Computed values

1. tetragonal SrCuIn2Ge (strontium copper indium germanide) (I4mm, no. 107): DFT (PBEsol) phonon-limited resistivity at 300 K 13 μΩ cm
2. orthorhombic Sc2GaAl3 intermetallic (Pmm2, no. 25): DFT (PBEsol) phonon-limited resistivity at 300 K 17 μΩ cm
3. tetragonal La2Cu2GeSi (P4mm, no. 99): DFT (PBEsol) phonon-limited resistivity at 300 K 65 μΩ cm
4. orthorhombic RuRh intermetallic (Pmma, no. 51): r2SCAN meta-GGA phonon-limited resistivity at 300 K 11 μΩ cm
5. cubic TiAgNiAl intermetallic (F-43m, no. 216): DFT (PBEsol) phonon-limited resistivity at 300 K 49 μΩ cm
6. Ba2PtCuSb2 (P-6m2): DFT (PBEsol) (remark: doubtful) phonon-limited resistivity at 300 K 53 μΩ cm
7. TiHfCAs (P63mc), on the lattice of TiNbCAs: r2SCAN meta-GGA phonon-limited resistivity at 300 K 37 μΩ cm
8. trigonal Mo2RhAl9 intermetallic (P312, no. 149): r2SCAN meta-GGA phonon-limited resistivity at 300 K 45 μΩ cm
9. hexagonal CaZnGe (calcium zinc germanide) (P6_3/mmc, no. 194): DFT (PBEsol) (remark: doubtful) phonon-limited resistivity at 300 K 67 μΩ cm
10. hexagonal LaSi2 (lanthanum silicide) (P6_3mc, no. 186): r2SCAN meta-GGA phonon-limited resistivity at 300 K 30 μΩ cm; vs measured: LaSi2 (I41/amd): resistivity = 236 μΩ cm (293 K)
11. Ti2CuPdGa2 (P-6m2): DFT (PBEsol) phonon-limited resistivity at 300 K 38 μΩ cm
12. MoAs (P-6m2), -1% uniaxial strain along [0001]: r2SCAN meta-GGA phonon-limited resistivity at 300 K 14 μΩ cm
13. orthorhombic TiAgGa intermetallic (Amm2, no. 38): r2SCAN meta-GGA phonon-limited resistivity at 300 K 35 μΩ cm
14. tetragonal Ti2Ru3In intermetallic (P4/mmm, no. 123): DFT (PBEsol) phonon-limited resistivity at 300 K 14 μΩ cm
15. orthorhombic Mo2IrRh intermetallic (Cmmm, no. 65): DFT (PBEsol) phonon-limited resistivity at 300 K 7 μΩ cm
16. NbRu4Mo (P-6m2): r2SCAN meta-GGA phonon-limited resistivity at 300 K 15 μΩ cm